According to r2SCAN+rVV10, C3H3N5O4 (P2_1/c, No. 14) has an average volume of carbon atoms by Bader partitioning of 7.1 Å^3, an average volume of hydrogen atoms by Bader partitioning of 5.0 Å^3, an average volume of oxygen atoms by Bader partitioning of 15.8 Å^3 and an average volume of nitrogen atoms by Bader partitioning of 10.5 Å^3.